Calculated properties

According to HSE06 on r2SCAN geometries, an O atom (bonded to 3 In and 1 Zn; 3.95 Å from the defect) at interstitial H (charge +1; as a hydroxyl; nearest metals Zn at 2.5 Å, Zn at 2.5 Å, Zn at 2.7 Å, Zn at 2.7 Å and In at 2.8 Å) in amorphous InZnO_x (In/Zn = 1/2) (remark: such values missed their lab check; a learned potential made the glass; the sign means little, as η is near 1) has a quadrupole coupling C_Q of ¹⁷O of 2.46 MHz.
According to r2SCAN+rVV10, GaN(0001), with NH2 on three in four of the top Ga atoms and NH3 on the rest, after adsorbing 3.8 HCl per nm² (1.05 nm² cell) (remark: a rebuilt layer, which a real surface needn't reach; the polar slab has an unscreened field) has a number of broken back bonds in the cell of 3.
According to DD-PBE0 on HSE06 geometries, a defect pair of an Al-on-Hf substitution and a La-on-Hf substitution in monoclinic HfO2 (charge -1, spin 1/2, about C1 symmetry, nucleus: Al with 6 O at 1.85 to 2.22 Å, part of the defect, 1.87 Å from the atom with the most spin) (remark: this charge is never the stable one; the isotropic part lacks core polarization) has an isotropic ²⁷Al hyperfine coupling a of -11.8 MHz and an axial ²⁷Al hyperfine coupling b (A∥ = a + 2b) of 0.84 MHz.
According to PBEsol ΔSCF on r2SCAN+rVV10 geometries, a surface Si atom (bonded to O and 2 C, and to Si of the adsorbate; 1.4 Å below the adsorbate-free surface's top heavy atom) beside reacted SiCl2 (turned into CH3Cl2Si (with CH3 from the slab, on Si)) on α-cristobalite SiO2(101) with OSiMe3 and OH coverages of 2.4 and 2.4 nm⁻² (coverage 0.61 per nm²) (remark: its lab check passed, but had no case like this; one of several forms of this termination; other products may be lower) has a core-level Si 2p3/2 binding energy (from the vacuum level of the adsorbate-free surface, calibrated to one measured line) of 105.65 eV and a core-level Si 2p3/2 binding-energy shift (relative to the substrate's own line) of -1.93 eV.
At the r2SCAN on HSE06 geometries level, an Ir-on-Zn substitution in wurtzite ZnO (charge 0, spin 3/2, about C3v symmetry, nucleus: Zn with 4 O at 1.97 Å, 3.31 Å from the atom with the most spin, mean of 3 alike) shows a quadrupole coupling eQVzz/h of ⁶⁷Zn of 3.76 MHz and a net spin on the atom (in its Voronoi cell) of 0.005 electrons.
At the r2SCAN+rVV10 level, the removal of one surface atom as LaF3(g) on rearranged form of fluorinated hexagonal La2O3(0001), with F, after adsorbing 6.7 HF per nm² (1.20 nm² cell) (remark: not checked against measurements; a rebuilt layer, which a real surface needn't reach; an upper bound) shows a removal energy (at the easiest site found, with any ligands taken from the surface) of 5.59 eV.
At the PBEsol level, B/Pt(111) (single adatom) (remark: the same calculation in r2SCAN+rVV10 missed its lab check on barriers) shows a hopping diffusion barrier in the easiest direction of 0.520 eV.
At the unimolecular rate theory on ωB97M(2)//PBE0-D3(BJ) level, gaseous Pt(CH3)3Cp (10 Pa in 100 Pa of N2) (remark: the same calculation in ωB97M-V missed its lab check on main-group rates; faster routes may be missing) shows a log10 of an upper bound on the total one-step unimolecular decomposition rate in s⁻¹ (300 °C) of -2.1 and a log10 of an upper bound on the total one-step unimolecular decomposition rate in s⁻¹ (400 °C) of 1.0.
According to rev-vdW-DF2//r2SCAN+rVV10, the ligand transfer F* + Ga(CH3)3 → CH3* + GaF(CH3)2, which hands CH3 to a top Hf atom (originally bonded to 6 F) on amorphous HfF4 (1.39 nm² cell) (remark: not checked against measurements; one site of one small amorphous model) has an energy of the most strongly bound state found (relative to the separated reactants) of -0.76 eV and a reaction energy (from the most strongly bound state found to the separated products) of 1.65 eV.
According to r2SCAN, an O atom (bonded to 3 In and 1 Ga; 3.27 Å from the defect) at interstitial H (charge +1; as a hydroxyl; nearest metals Ga at 2.4 Å, Zn at 2.5 Å, In at 2.6 Å, In at 3.1 Å and Zn at 3.1 Å) in a-InGaZnO4 (cooling rate 3 K/ps) (remark: such values missed their lab check; a learned potential made the glass) has a quadrupole coupling C_Q of ¹⁷O of 3.06 MHz and a field-gradient asymmetry η of 0.86.
At the HSE06 ΔSCF on r2SCAN+rVV10 geometries level, a surface Cu atom (bonded to O, and to F of the adsorbate; 1.1 Å below the adsorbate-free surface's top heavy atom; one of 4 alike) beside reacted NF3 (split into NO (with O from the slab, with no bond to the surface) and 3 × F (on Cu)) on bare Cu2O (111) substrate (coverage 0.81 per nm²) (remark: its lab check passed, but had no case like this; another termination may be more stable; the surface is metastable, as it has a lower form; includes a rearrangement of the slab; its calibration, in a metal, may not carry over; other products may be lower; less sure, as electrons probably drifted into a level that the hole pulls down; less sure for a transition metal in a compound) shows a core-level Cu 2p3/2 binding energy (from the vacuum level of the adsorbate-free surface, calibrated to one measured line) of 936.87 eV.
According to r2SCAN, V_N + O near the Si2N2O/Si(001) interface (0.2 Å into the Si from interface 1) (remark: one site in one model; one charge is only metastable; includes a wider rearrangement of the stack; the same calculation in HSE06 missed its lab check) has a transition level above valence band of Si (0/-1) of 0.77 eV.
At the r2SCAN on HSE06 geometries level, a Cd-on-Sn substitution in cassiterite (SnO2) (charge +1, spin 3/2, about C1 symmetry, nucleus: Sn with 6 O at 2.05 to 2.07 Å, 3.77 Å from the atom with the most spin, mean of 2 alike) (remark: the isotropic part lacks core polarization) shows an isotropic ¹¹⁹Sn hyperfine coupling a of 47.4 MHz and an axial ¹¹⁹Sn hyperfine coupling b (A∥ = a + 2b) of -0.95 MHz.
According to ωB97M-V//r2SCAN+rVV10, the reaction Mn(CH3COO)* + Cl* → Mn vacancy + MnCl(CH3COO)(g) at a top Mn atom (originally bonded to 5 Cl) on MnCl2 (10-14) (1.58 nm² cell) (remark: not checked against measurements) has a desorption energy of the etch product of 3.17 eV.
According to PBEsol ΔSCF on r2SCAN+rVV10 geometries, a Hf atom (bonded to 3 N and 5 C, and to O of the surface) of intact adsorbed HfCp(NMe2)3 on clean (111) facet of bixbyite-structured In2O3 (coverage 0.56 per nm²) (remark: its lab check passed, but had no case like this; its calibration, in a metal, may not carry over; at best metastable, as a reacted form is lower; less sure for a transition metal in a compound) has a core-level Hf 4f7/2 binding energy (from the vacuum level of the adsorbate-free surface, calibrated to one measured line) of 21.27 eV.
According to PBE0-D3(BJ)/SMD//B3LYP-D4, the aqueous cleavage of the Si-Ge bond of SiH-Ge at a corner of a ten-atom cage cut from silicon and capped with H, as on a (111) face, with Si elsewhere (a cluster model of SiGe) by F⁻ (3 further explicit waters, etchant at 1 mol/L, associative path) (remark: this method missed its lab check; the change with temperature is unreliable; ωB97M-V's barriers for Ge and SiGe are far above those from measured etch rates) has a log10 of the Eyring rate per bond in s⁻¹ (80 °C, 1 mol/L of etchant) of -4.5.
At the B3LYP-D4/C-PCM with 12 explicit outer waters level, the aqueous species Sb(O2)(OH)5²⁻ (octahedral, singlet, ligand bound by 1 O; ligand, in any protonation state: peroxide) shows a mean bond length from Sb to the ligand's O of 2.047 Å, a mean bond length from Sb to hydroxide of 2.024 Å, a number of hydrogen bonds donated to the outer waters of 4 and a number of hydrogen bonds accepted from the outer waters of 10.
According to transition-state theory with Eckart tunneling on r2SCAN-D4//ωB97X-D3(BJ), the ligand-exchange pathway from Ta(CH3O)5 + SiH2Cl2 to Ta(CH3O)4Cl + SiH2ClOCH3 in the gas phase (remark: not checked against measurements; overstated, as the saddle lies below the reactants) has a log10 of the rate constant in cm³ molecule⁻¹ s⁻¹ (100 °C, high-pressure limit) of -12.5, a log10 of the rate constant in cm³ molecule⁻¹ s⁻¹ (200 °C, high-pressure limit) of -13.4, a log10 of the rate constant in cm³ molecule⁻¹ s⁻¹ (300 °C, high-pressure limit) of -13.9 and a log10 of the rate constant in cm³ molecule⁻¹ s⁻¹ (400 °C, high-pressure limit) of -14.2.
According to r2SCAN+rVV10//rev-vdW-DF2, bond scission in SiI3CH3* to give CH3* and SiI3* on ZrSi2(021) with Si termination (axis convention c < a < b) (remark: not checked against measurements) has a reaction energy (each species adsorbed separately) of -1.31 eV.
According to PW6B95-D3(BJ)//ωB97X-D3(BJ), the gas-phase conversion of Al(C2H5)3 to Al(C2H5)2(PH2) via protonolysis by PH3 with release of C2H6 (remark: the same calculation in ωB97M-V missed its lab check on activation energies) has an activation enthalpy at 298 K (from separated reactants, singlet path) of 64.9 kJ/mol.
At the HSE06 level, interstitial O near the interfaces of SiO2 on 4H-SiC(0001) and (000-1) (0.6 Å into the amorphous SiO2 from interface 2, the C face, (000-1), of 4H-SiC against SiO2, bonded to 2 Si at charge 0, bonded to 2 Si at charge -2) (remark: one site in one model; includes a wider rearrangement of the stack; its rebonding leaves an atom further out short of a bond; the defect moves or rebonds away from this site; not converged with the cell's size; this method missed its lab check) shows an effective correlation energy U (charge -1) of -0.54 eV.
At the HSE06 level, a Ti-on-Al substitution in ordered AlSb0.5As0.5 [#115] (an ordered alloy) (remark: this method missed its lab check on levels) shows a zero phonon line (electron capture at charge +1) of 1.10 eV, a relaxation energy (electron capture at charge +1) of 0.14 eV, a mean phonon energy (electron capture at charge +1) of 33 meV, a lower bound on the Huang Rhys factor (electron capture at charge +1) of 4.3, a classical barrier to nonradiative capture (electron capture at charge +1) of 1.59 eV and an emission peak if radiative (electron capture at charge +1) of 0.95 eV.
According to r2SCAN, an O atom (bonded to 3 In and 1 Zn at 2.06 to 2.21 Å) in amorphous InZnO_x (In/Zn = 5/1) (defect-free, quenched sample 5) (remark: such values missed their lab check; a learned potential made the glass) has a quadrupole coupling C_Q of ¹⁷O of 2.74 MHz and a field-gradient asymmetry η of 0.31.
At the r2SCAN+rVV10 level, a surface Al atom (bonded to 3 N, and to C of the adsorbate; level with the adsorbate-free surface's top heavy atom) beside intact adsorbed GaEt3 on bare AlN (10-10) substrate (coverage 1.08 per nm²) (remark: at best metastable, as a reacted form is lower) shows a shortest bond length Al-N of 1.85 Å, a longest bond length Al-N of 1.88 Å and a bond length Al-C (to the adsorbate) of 2.14 Å.